Tl2US2Br4 (space group C2/m) by r²SCAN shifted to the HSE06 gap+SOC -> real part of the refractive index for E ∥ b at 589 nm 2.36, refractive index at 589 nm approximately along c* 2.43, refractive index at 589 nm in a direction 10° from the a axis 2.61
CdTa(BF4)F6 (space group P21/c) by r²SCAN shifted to the HSE06 gap -> refractive index at 589 nm in a direction 12° from the a axis 1.48, refractive index at 589 nm at 16° to the c axis 1.49, real part of the refractive index for E ∥ b at 589 nm 1.50